First-principles data

epsilon-Ag₃Sn [Pmmn], shear strain of +4.5% between the [010] and [001] directions by DFT-r2SCAN => density of states N(E) averaged over approximately EF ± 0.2 eV 0.267 states/eV per atom, E(ε) − E(0) 3.187 meV/atom, shear stress component 1.186 GPa
MgMn4S4Te [I-4m2] by DFT-PBEsol => density of states N(E) averaged over approximately EF ± 0.2 eV 0.400 states/eV per atom, spin polarization ratio near the Fermi energy -38.53 %, largest atomic spin magnetic moment 4.236 μ_B
LaZnAl₂Ga [I4mm], with the lattice vectors of LaZnAl₂Si by DFT-HSE06 (remark: doubtful) => density of states N(E) averaged over approximately EF ± 0.2 eV 0.167 states/eV per atom
PtCoGeSi [P4mm], with the lattice vectors of PtTiGeSi by rSCAN (remark: doubtful) => density of states N(E) averaged over approximately EF ± 0.2 eV 0.561 states/eV per atom, spin polarization ratio near the Fermi energy -62.15 %
Ni₂AgSn [Amm2] by DFT-HSE06 => density of states N(E) averaged over approximately EF ± 0.2 eV 0.337 states/eV per atom
Ni₃Au₂Zn₃ [P-4m2], +1.5% axial strain along [001] at fixed cross-section by WC => density of states N(E) averaged over approximately EF ± 0.2 eV 0.425 states/eV per atom
NiS₂ [P6₃mc], -3.6% axial strain in the [11-20] direction by optB86b-vdW => density of states N(E) averaged over approximately EF ± 0.2 eV 0.380 states/eV per atom
Sr₂Pt₆Si [C2/m], +3% axial strain along [100] at fixed cross-section by DFT-r2SCAN => density of states N(E) averaged over approximately EF ± 0.2 eV 0.309 states/eV per atom, E(ε) − E(0) 10.98 meV/atom, stress along the uniaxial loading direction (positive for tension) 6.089 GPa